Calculated properties

monoclinic Na18MnV5Cl36 (P2, #3); HSE06 hybrid DFT; volume per atom 26.1 A^3/atom
La2Se3 (I-42d); r2SCAN+rVV10; bulk modulus K 61 GPa
cristobalite-type PON (I212121, #24); DD-RSH-CAM; computed energy band gap 8.57 eV
tetragonal LaRhPdSi2 (I-4m2, #119); r2SCAN meta-GGA; mean energy for a set of vacant lattice sites 1.54 eV
pyrite-type MgTe2; r2SCAN+rVV10; hydrogenic donor ionization energy ED 46.7 meV; hydrogenic donor radius 12.4 Å; total (electronic + ionic) dielectric constant ε0 for screening of a point charge 12.5
tetragonal Cu9Hg4Be3Ge4Te20 (I-4, #82); r2SCAN meta-GGA; volume per atom 27.5 A^3/atom
rhombohedral Ti3C2Sb2 (0001) (R-3m, #166), slab: large; r2SCAN meta-GGA; r²SCAN adsorption energy of F 1.07 eV
tetragonal CuMg4O5 (I4/m, #87); r2SCAN+U; modulus of rigidity (G) 110 GPa; Young's modulus 269 GPa
In3Te2 (P-3m1); r2SCAN+rVV10; volume per atom 31.6 A^3/atom
Ra3Mo2O9 (R-3c); HSE06 hybrid DFT; magnetic moment per atom 0.00 Bohr magnetons per atom
tetragonal Mo3OsPt2 (P4/mmm, #123); r2SCAN meta-GGA; magnetic moment per atom 0.00 Bohr magnetons per atom
cubic ScTaC (1 1 1) (F-43m, #216); r2SCAN meta-GGA; surface formation energy 2.18 J m⁻²
orthorhombic Ru4Si3 (1 0 2) (Pnma, #62); r2SCAN meta-GGA; surface formation energy 2.30 J m⁻²
Rb2Na2Bi2Ge2O7(CO3)2 (C2); r2SCAN meta-GGA; heat of formation -1.73 eV per atom
monoclinic Sr7Pb2Ta2N6 (C2, #5); r2SCAN+rVV10; volume per atom 23.5 A^3/atom
tetragonal LiMg5NiScO8 (P4/mmm, #123); r2SCAN+U; maximum local magnetic moment 1.66 μ_B; spontaneous magnetization 0.00 T; E(lowest non-FM order) − E(FM) -92 meV per magnetic atom
monoclinic CuNb2O6 (P21/c, #14); r2SCAN meta-GGA; modulus of rigidity (G) 59 GPa; Young's modulus 153 GPa
tetragonal Ti2W4CdBi2 (I4/mmm, #139); r2SCAN meta-GGA; volume per atom 20.4 A^3/atom
monoclinic Mg10P4N13F (0 1 0) (Cm, #8); r2SCAN+rVV10 (remark: from the mean of two faces 1.4 eV apart); ionization energy (IE) calculated with a semilocal XC functional 4.33 eV; χ (semilocal DFT) 1.16 eV
Mg2Sn3Se8 (P213), (100) surface; r2SCAN+rVV10; surface formation energy 0.31 J m⁻²
tetragonal CaNi10Zn19 (P4/m, #83); r2SCAN meta-GGA; heat of formation -0.17 eV per atom
tetragonal K2NbO3Cl (0 0 1) (I4mm, #107); r2SCAN meta-GGA (remark: may be polar); surface formation energy 0.47 J m⁻²
triclinic Pt15TcPS15 (P1, #1); r2SCAN meta-GGA; modulus of rigidity (G) 53 GPa; Young's modulus 144 GPa
trigonal Sr9Lu3ScGa2O18 (P-3c1, #165); r2SCAN meta-GGA; magnetic moment per atom 0.00 Bohr magnetons per atom